{"compound": "bare W(110)", "system": "one impact of a neutral 15 eV Ar atom, incident along the normal, aimed at a point 0.1 Å from the middle of the widest gap between the top atoms, on a line that passes 1.57 Å from W at the top and 1.73 Å from W at the top, slab at 0 K, depths below the host's highest atom, negative above it", "method": "r2SCAN molecular dynamics", "remark": "one trajectory, not a mean", "depth of the projectile (at 52.1 fs) [Å]": -0.80, "depth of the projectile (at 70.2 fs) [Å]": -1.43, "depth of the projectile (at 82.6 fs) [Å]": -2.09, "depth of the projectile (at 94.1 fs) [Å]": -2.74, "depth of the projectile (at 105.5 fs) [Å]": -3.39}
{"compound": "Ir", "space_group": "Fm-3m", "system": "Bi on Ir's site at the intrinsic stacking fault on (111)", "method": "r2SCAN meta-GGA", "remark": "not checked against measurements", "segregation energy (on the site nearest the fault plane, negative if bound) [eV]": -0.333}
{"compound": "the aqueous oxidation of the Si-C bond of Si(OH)3-CH2SiH3 (a cluster model of SiC or SiCO) by HO2⁻", "system": "3 further explicit waters, etchant at 1 mol/L, multistep oxidation", "method": "PBE0-D3(BJ)/SMD//B3LYP-D4", "remark": "this method missed its lab check", "Gibbs energy of the reactant complex relative to the separated reactants (25 °C) [kJ/mol]": -15.6, "Gibbs energy of the first transition state relative to the separated reactants (Si-O forms, 25 °C) [kJ/mol]": 36.3, "Gibbs energy of the intermediate relative to the separated reactants (adduct, 25 °C) [kJ/mol]": 25.3, "Gibbs energy of the second transition state relative to the separated reactants (C-O forms, Si-C breaks, O-O breaks and H transfer, 25 °C) [kJ/mol]": 98.9, "Gibbs energy of the product complex relative to the separated reactants (25 °C) [kJ/mol]": -307.3}
{"compound": "bare m-ZrO2(-111) surface", "system": "C atom (bonded to 2 H, N and C, and to Zr of the surface) of intact adsorbed Hf(NEtMe)4, adsorbate coverage of 0.75 per nm²", "method": "r2SCAN on r2SCAN+rVV10 geometries", "Bader charge of C (ground state) [e]": 0.39, "Bader charge of C (with the core hole, counting its charge) [e]": -0.76, "adsorbate's gain of Bader electrons with the core hole (which overstates the charge transfer)": 0.16}
{"compound": "alpha-quartz GeO2", "space_group": "P3121", "system": "H_i, in the most stable geometry along its diffusion pathway", "method": "DFT (PBEsol)", "remark": "a rival form or path lies close; not checked against measurements", "lowest principal value of the elastic dipole (positive if it expands the crystal) (charge +1, Fermi level at the valence band top) [eV]": -2.6, "middle principal value of the elastic dipole (positive if it expands the crystal) (charge +1, Fermi level at the valence band top) [eV]": 0.7, "highest principal value of the elastic dipole (positive if it expands the crystal) (charge +1, Fermi level at the valence band top) [eV]": 2.0}
{"compound": "a-Ga2O3", "system": "O atom (bonded to 3 Ga; 2.67 Å from the defect) at an O vacancy holding one H (charge -1; as H on metal; the missing O was bonded to 3 Ga; nearest metals Ga at 1.7 Å, Ga at 1.9 Å, Ga at 2.2 Å, Ga at 2.7 Å and Ga at 3.2 Å)", "method": "HSE06 on r2SCAN geometries", "remark": "such values missed their lab check; a learned potential made the glass; metals trap two of the electrons, and in HSE06 such forms are almost never as stable as charge +1", "quadrupole coupling C_Q of ¹⁷O [MHz]": 4.08}
{"compound": "Al", "space_group": "Fm-3m", "system": "H trapped at a vacancy", "method": "RPBE on rescaled r2SCAN geometries", "remark": "not checked against measurements", "log10 of the vacancies per host atom needed to trap half of the H (100 °C)": -6.1, "log10 of the vacancies per host atom needed to trap half of the H (400 °C)": -3.6, "log10 of the vacancies per host atom needed to trap half of the H (800 °C)": -2.4}
{"compound": "adsorbate-free (111) surface of CoSi2 with Si/Co/Si as its top three atomic layers", "system": "surface Si atom (bonded to 3 Co and 2 Si, and to Cl and Zr of the adsorbate; 0.1 Å below the adsorbate-free surface's top heavy atom; one of 2 alike) beside reacted ZrCl4 (split into Cl3Zr (on Co and Si) and Cl (on Co and Si)), adsorbate coverage of 0.91 per nm²", "method": "RPBE ΔSCF on r2SCAN+rVV10 geometries", "remark": "its lab check passed, but had no case like this; other products may be lower", "core-level Si 2p3/2 binding energy (from the Fermi level, calibrated to one measured line) [eV]": 99.58, "core-level Si 2p3/2 binding-energy shift (relative to the substrate's own line) [eV]": 0.08}
{"compound": "aqueous conversion of [MoO2(OH)2(H2O)] (distorted trigonal bipyramidal, singlet) to [MoO2(OH)2] (tetrahedral, singlet)", "system": "liquid water as the balancing species", "method": "r2SCAN-D4/SMD//B3LYP-D4 with no outer waters", "remark": "not checked against measurements", "standard Gibbs energy change at 25 °C [kJ/mol]": -2.3}
{"compound": "hydroxylated monoclinic HfO2(-111) surface (2.3 terminal OH/nm², 2.3 bridging OH/nm²)", "system": "surface Hf atom (bonded to 6 O, and to F of the adsorbate; 1.5 Å below the adsorbate-free surface's top heavy atom; one of 3 alike) beside the adsorbed product of the step O-H* + MoF6 → O-MoF5* + HF, adsorbate coverage of 0.76 per nm²", "method": "PBEsol ΔSCF on r2SCAN+rVV10 geometries", "remark": "its lab check passed, but had no case like this; its calibration, in a metal, may not carry over; the product may have lower forms; less sure for a transition metal in a compound", "core-level Hf 4f7/2 binding energy (from the vacuum level of the adsorbate-free surface, calibrated to one measured line) [eV]": 21.29}
{"compound": "bare rutile TiO2(110)", "system": "reaction Hf(NMe2)4 → Hf(NMe2)3* + NMe2* (dissociative adsorption), 1.15 nm² simulation cell", "method": "r2SCAN+rVV10", "remark": "sensitive to the slab's thickness", "length of the new Hf-O bond in the product [Å]": 2.15, "length of the new N-Ti bond in the product [Å]": 1.88}
{"compound": "O-deficient, Ga-doped monoclinic ZrO2 (P21/c), 6.25% of cation sites holding Ga and 1.56% of O sites empty for charge neutrality", "system": "zero pressure, one Zr30Ga2O63 SQS", "method": "r2SCAN+rVV10", "remark": "not checked against measurements", "Hill bulk modulus [GPa]": 181, "Hill shear modulus [GPa]": 83}
{"compound": "dissociative electron attachment to gas-phase Si(CF3)4 forming CF3⁻ and Si(CF3)3", "method": "PBE0-D3(BJ)//ωB97X-D3(BJ)", "remark": "not checked against measurements", "thermochemical threshold energy at 0 K [eV]": 1.81}
{"compound": "missing oxygen atom in amorphous In-Ga-Zn oxide with In, Ga and Zn in the atomic ratio 4:1:1", "system": "average over sites, Fermi energy at the conduction band bottom, with respect to ½O2", "method": "DD-PBE0", "remark": "a learned potential made the glass; not checked against measurements; some of its traps are shallow in r2SCAN, and may ionise in a larger cell", "formation energy (charge 0) [eV]": 3.48}
{"compound": "elementary step Rh(cyclo[CCHCHCHCH])(COD)* → Rh(COD)* + cyclo[CCHCHCHCH]* over Rh(211)", "system": "cod: 1,5-cyclooctadiene", "method": "r2SCAN+rVV10//rev-vdW-DF2", "remark": "this method puts whole depositions too far uphill; the slab's lower magnetic state isn't used", "reaction energy (each species adsorbed separately) [eV]": -0.50}
{"compound": "conversion of [WO2(C3H3O4)(OH)(H2O)] to [WO2(C3H3O4)2(H2O)] in water with uptake of C3H4O4 and release of H2O", "system": "ligand, in any protonation state: malonate", "method": "ωB97M-V/C-PCM//B3LYP-D4 with no outer waters", "remark": "not checked against measurements, and ωB97M-V/SMD's mean absolute error on binding constants is 8.1 log units", "log10 of the equilibrium constant at 25 °C": -6.5}